Computed values

reaction Al(iPr-amd)I* → Al(iPr-amd)* + I* on Al/Co-terminated CoAl(110), iPr-amd: N,N'-diisopropylacetamidinate / harmonic transition-state theory on rev-vdW-DF2 (remark: this method missed its lab check on barriers) / 300 °C reverse rate constant per site at unit coverages, log10(k/s⁻¹) 8.4
reaction BC* → B* + C* on Si-terminated tetragonal WSi2(112) / harmonic transition-state theory on RPBE//rev-vdW-DF2 (remark: an adsorbed atom has sunk below the surface; the surface itself rearranges) / 300 °C reverse rate constant per site at unit coverages, log10(k/s⁻¹) 5.3